First-principles data

Sn2SeI2 in P-3m1; r²SCAN, of the electrons alone, at long wavelengths; birefringence 0.753; refr. index 3.180